[vdW-DF] LuHBrI in P63mc: direction-averaged hole mass m_h (harmonic mean) = 1.066 m₀